DFT results

Formula  Space group  System  Functional  Remark  Surface energy per unit area [J/m2]
(010) Mg2ScSn3 surface  Cmmm  7.1 Å thick layer  LDA  -  0.57
(11-20) AuBi2Pt surface  R-3m  6.0 Å thick layer  r2SCAN  -  0.64
NbRh4Al5  P4/mmm  (110) surface, 6.3 Å film  HISS  doubtful: it includes the strain energy of another functional's geometry  2.24
(100) GeS2SiY4 surface  I-4m2  14.1 Å thick layer  optB88-vdW  doubtful: it includes the strain energy of another functional's geometry  0.94
(10-11) Al4Cu surface  R-3m  12.1 Å thick layer  r2SCAN  -  1.05
(10-11) Pt3Ti2Zn2 surface  R-3m  11.2 Å thick layer  LDA  doubtful: it includes the strain energy of another functional's geometry  2.03
(11-20) Ga2Pd2ScY surface  P-3m1  4.4 Å thick layer  HSE06  doubtful: it includes the strain energy of another functional's geometry  1.46
(001) Ge3Y2 surface  Immm  12.5 Å thick layer  PET-OMat-S (machine-learned potential)  -  1.42
(010) C2Sc2V surface  C2/c  14.5 Å thick layer  PET-MAD-S 1.6 (machine-learned potential)  -  2.21
La2PdO2  I4/mmm  (100) surface, 3.9 Å film  vdW-DF2  doubtful: it includes the strain energy of another functional's geometry  0.73
(100) AuCs2H5 surface  I4mm  6.2 Å thick layer  HSE06  -  0.13
Na2TlAs  P21/m  (010) surface, 11.3 Å film  r2SCAN+D4  -  0.46
Y3Ru2Ni  P4/mmm  (110) surface, 9.5 Å film  LDA  doubtful: it includes the strain energy of another functional's geometry  1.73
(110) BiPu surface  Fm-3m  6.7 Å thick layer  r2SCAN  not the ground state; doubtful: the cell isn't fully relaxed  0.90
(001) AuSbSn surface  Pbca  19.7 Å thick layer  r2SCAN  -  0.55
(11-20) BiPTi2 surface  P63/mmc  7.3 Å thick layer  HSE06  doubtful: it includes the strain energy of another functional's geometry  1.46